Calculated properties

| Crystal | Symmetry | Case | Method | Remark | Result |
|---|---|---|---|---|---|
| CCCC(ads) → 2 C2(ads) on PtSi(011) (Si termination, cell axes b < a < c) | - | - | r2SCAN+rVV10//rev-vdW-DF2 | not checked against measurements | ΔrE for separately adsorbed species 2.22 eV |
| t-phase HfO2 (space group P42/nmc) with 6.25 cation% Lu and 6.25 cation% Ta | - | stress-free, Hf28Lu2Ta2O64 SQS supercell, one configuration | r2SCAN+rVV10 | the tetragonal cell is distorted, and is tetragonal only on average | Bader charge of Lu (average) 2.24 e; Bader charge of Hf (average) 2.74 e; Bader charge of Ta (average) 3.01 e; Bader charge of O (average) -1.36 e |
| F-precovered Mo(110) (7.1 F per nm²) with adsorbed MoF5 | - | simulation cell of 1.12 nm² in the surface plane | r2SCAN+rVV10//rev-vdW-DF2 | a rough estimate, and no saddle; the path's top lies elsewhere | penetration barrier through the adlayer, relative to the gas-phase molecule -0.16 eV |
| gas-phase reaction AsH2(NEt2) → AsH2 + NEt2 | - | - | CCSD(T)//PBE0-D3(BJ) | not checked against measurements | BDE at 298 K 221.5 kJ/mol |
| Cl occupying the oxygen site in amorphous 2:1:2 In-Ga-Zn oxide | - | Fermi level at Ec, reference states 1/2 Cl2 and 1/2 O2, first shell of the O site before defect formation: Zn 1.88 Å, Ga 2.07 Å, In 2.16 Å, In 2.34 Å | HISS | a learned potential made the glass; not checked against measurements; one site in one model | formation energy at charge +1 2.32 eV; formation energy at charge -1 2.81 eV |
| Cr_B defect in a freestanding h-BN monolayer | - | - | HSE06 | - | thermodynamically stable charge state with the Fermi level at mid-gap 0.00 e; q_max (stable charge states) 0.00 e; most negative stable charge state -1 e |
| non-crystalline InGaZnO4 | - | O atom (neighbours Ga at 1.91 Å (which has 4 O), Ga at 2.01 Å (4 O), Zn at 2.07 Å (5 O), In at 2.16 Å (5 O); 2.56 Å from the defect) at an O vacancy holding one H (charge +1; as H on metal; the missing O was bonded to 3 In and 1 Ga; nearest metals Ga at 1.9 Å, In at 2.2 Å, In at 2.4 Å, In at 2.6 Å and Ga at 3.6 Å) | r2SCAN ΔSCF | not checked against measurements; a learned potential made the glass; without the cell's charged background, about 0.2 eV higher per unit of positive charge | ΔEB(O 1s) with respect to the pristine-film O average 0.85 eV |
| adsorbed H2Se on bare Rh(111) | - | associative (non-dissociative) adsorption at 1.01 nm⁻² | r2SCAN+rVV10 | at best metastable, as a reacted form is lower in r2SCAN+rVV10 | Bader charge on the adsorbate (net, positive for electron loss) 0.23 e; ΔΦ_ads -0.70 eV |
| a-In–Ga–Zn–O with cation ratio In:Ga:Zn = 1:3:6 | - | O atom (bonded to 1 In, 1 Ga and 1 Zn; 2.73 Å from the defect) at an O vacancy holding one H (charge +1; as H on metal; the missing O was bonded to 1 Ga and 2 Zn; nearest metals Ga at 1.8 Å, Zn at 1.9 Å, Zn at 2.3 Å, Zn at 2.6 Å and Ga at 3.3 Å) | r2SCAN | such values missed their lab check; a learned potential made the glass | nuclear quadrupole coupling constant C_Q of ¹⁷O 4.35 MHz; EFG asymmetry parameter η 0.50 |
| cubic Cu | Fm-3m | (111) cleavage with F occupying interstitial sites on the fracture plane, F coverage 4.52 atoms nm⁻² or 1 per 4 primitive 1×1 cells, no net cell charge, cleavage through a 2.06 Å interlayer gap | r2SCAN | - | tensile stress across the cleavage plane when rigidly opened by 0.25 Å 6.94 GPa; tensile stress across the cleavage plane when rigidly opened by 0.45 Å 8.38 GPa; tensile stress across the cleavage plane when rigidly opened by 0.65 Å 8.04 GPa; tensile stress across the cleavage plane when rigidly opened by 0.9 Å 7.01 GPa; tensile stress across the cleavage plane when rigidly opened by 1.4 Å 4.34 GPa; tensile stress across the cleavage plane when rigidly opened by 2.2 Å 1.68 GPa |
| isolated system of one neutral phosphorus atom and one neutral germanium atom | - | lowest state found, referenced to the free atoms | scalar-relativistic r2SCAN | not checked against measurements | potential energy of interaction with the atoms 0.5 Å apart 952.0 eV; potential energy of interaction with the atoms 0.6 Å apart 536.7 eV; potential energy of interaction with the atoms 0.7 Å apart 303.3 eV; potential energy of interaction with the atoms 0.8 Å apart 180.2 eV; potential energy of interaction with the atoms 0.9 Å apart 112.6 eV; potential energy of interaction with the atoms 1 Å apart 72.72 eV |
| gaseous GeH2Et2 | - | - | PBE0-D3(BJ) | - | Ge-L bond length (L bound through H) 1.536 Å; Ge-L bond length (L bound through C) 1.957 Å; IAO atomic charge at the Ge center 0.65 e; Q_Bader of the central Ge 1.46 e |
| the gas-phase dissociation HC3N → NCCC + H | - | parent molecule: cyanoacetylene | ωB97M-V//ωB97X-D3(BJ) | not checked against measurements | BDE(0 K) 5.92 eV |
| gas-phase ligand exchange CoCp(CO)2 + AlH3 → CoH(CO)2 + AlH2Cp | - | - | CCSD(T)//ωB97X-D3(BJ) | not checked against measurements | molar reaction enthalpy ΔrH at T = 298 K 211.7 kJ/mol |
| beta-Si3N4 | - | Al–O complex (Al_{Si}–O_{i}), charge -1, atom: N with 1 O at 1.51 Å, 2 Si at 1.74 Å and 1 Al at 1.95 Å, 1.5 Å from the defect | PBEsol ΔSCF on r2SCAN geometries | such values missed their lab check | N 1s core-level shift relative to the same site in the perfect crystal 1.13 eV; N 1s BE shift referenced to the mean over N sites in the pristine host 1.23 eV |
| MFM capacitor at V = 0 (film: Pca21 Hf0.5Zr0.5O2 (001), both electrodes: TiN (111) with Ti termination) | - | 8 cation planes thick, ordered alloy, rock-salt TiN strained to fit the film, abrupt single-domain model, polarization counted from cubic fluorite, with 1/2 O added for each outermost cation at its top interface, polarized away from the top interface, at the interface that the polarization points away from | r2SCAN+rVV10 | not checked against measurements; the film became distorted at an interface | areal density of contacts between zirconium in the film and titanium in the electrode 12.6 per nm²; minimum d(Zr–Ti) across the interface (film Zr, electrode Ti) 3.03 Å; mean interfacial bond length between film Zr and electrode Ti 3.46 Å |